triclinic RbO₂F₂ (P1̄) by r²SCAN+rVV10 -> Vzz at the Rb nucleus -3.28 ×10²¹ V/m², Rb-site field-gradient asymmetry parameter 0.43, unsigned quadrupole coupling constant (QCC) of Rb 10.6 MHz, highest Rb NQR frequency 5.45 MHz, Vzz at the O nucleus -13.4 ×10²¹ V/m², O-site field-gradient asymmetry parameter 0.61
trigonal Nb₂ZrBaO₈ (P3̄m1) by DFT-r2SCAN -> Vzz at the Ba nucleus -18.5 ×10²¹ V/m², Ba-site field-gradient asymmetry parameter 0.00, unsigned quadrupole coupling constant (QCC) of Ba 106 MHz, highest Ba NQR frequency 52.8 MHz, Vzz at the Zr nucleus -7.22 ×10²¹ V/m², Zr-site field-gradient asymmetry parameter 0.00
C5H6N4O (P21/c) by r²SCAN+rVV10 -> Vzz at the O nucleus 19.8 ×10²¹ V/m², O-site field-gradient asymmetry parameter 0.61, unsigned quadrupole coupling constant (QCC) of O 12.3 MHz, highest O NQR frequency 3.46 MHz
trigonal Zn₃P₂S₈ (P3̄m1) by DFT-r2SCAN -> Vzz at the Zn nucleus 4.30 ×10²¹ V/m², Zn-site field-gradient asymmetry parameter 0.01, unsigned quadrupole coupling constant (QCC) of Zn 12.7 MHz, highest Zn NQR frequency 3.81 MHz, Vzz at the P nucleus 0.00 ×10²¹ V/m²
orthorhombic SnCoSc (Pnma) by DFT-r2SCAN -> Vzz at the Sc nucleus -2.12 ×10²¹ V/m², Sc-site field-gradient asymmetry parameter 0.49, unsigned quadrupole coupling constant (QCC) of Sc 11.3 MHz, highest Sc NQR frequency 2.35 MHz, Vzz at the Co nucleus -4.87 ×10²¹ V/m², Co-site field-gradient asymmetry parameter 0.60
MnWO3F2 (Cmcm) by r²SCAN+U -> Vzz at the Mn nucleus -7.58 ×10²¹ V/m², Mn-site field-gradient asymmetry parameter 0.76, unsigned quadrupole coupling constant (QCC) of Mn 60.5 MHz, highest Mn NQR frequency 16.7 MHz, Vzz at the W nucleus 15.7 ×10²¹ V/m², W-site field-gradient asymmetry parameter 0.78
cubic MnMg₃Tl₄F₁₂ (Im3̄m) by r²SCAN+U -> Vzz at the Mn nucleus 0.00 ×10²¹ V/m²
tetragonal AlNi₁₄Ge (P4/mmm) by DFT-r2SCAN -> Vzz at the Al nucleus -0.17 ×10²¹ V/m², Al-site field-gradient asymmetry parameter 0.00, unsigned quadrupole coupling constant (QCC) of Al 0.608 MHz, highest Al NQR frequency 0.182 MHz